According to GW (G₀W₀@r2SCAN), BaHfS3 (Pnma) has a calculated electronic band gap of 2.44 eV.

At the r2SCAN+rVV10 level, Fr5AgO2Te (P4/mmm) shows an average atomic basin volume of francium from Bader analysis of 43.0 Å3, an average atomic basin volume of silver from Bader analysis of 33.0 Å3, an average atomic basin volume of oxygen from Bader analysis of 16.7 Å3 and an average atomic basin volume of tellurium from Bader analysis of 61.5 Å3.

At the DFT-r2SCAN level, Ca2RuPt3Si4 (#115) shows a ΔHf of -1.00 eV/atom.

According to DFT-r2SCAN, Ba2AuGe (#63) has an average atomic basin volume of barium from Bader analysis of 31.1 Å3, an average atomic basin volume of gold from Bader analysis of 43.7 Å3 and an average atomic basin volume of germanium from Bader analysis of 36.9 Å3.